Simulation summary

Q: What does DFT (r2SCAN) give for an O atom (bonded to 1 In, 1 Ga and 1 Zn; 3.53 Å from the defect) at an O vacancy holding two H (charge 0; as two H on metals; the missing O was bonded to 2 Ga and 1 Zn; nearest metals Ga at 1.9 Å, Zn at 2.1 Å, Ga at 2.5 Å, Ga at 3.1 Å and Zn at 3.4 Å) in amorphous-phase InGaZnO4 (remark: not checked against measurements; a learned potential made the glass; with the core hole its sign may differ)?
A: The initial-state O 1s core-level binding energy shift relative to the O average in the defect-free film is -0.02 eV and the initial-state O 1s core-level shift (CLS) from the same atom's binding energy in the pristine structure is 0.16 eV.